| crystal | space group | system | method | result |
|---|---|---|---|---|
| vacancy-ordered double perovskite Cs2SnI6 | - | under uniaxial strain of -2% in the [001] direction | HSE | calculated bandgap 0.94 eV |
| GaCN2 | P63/mmc | - | PET-OMAD-S (machine-learned potential) | formation enthalpy 0.13 eV atom⁻¹ |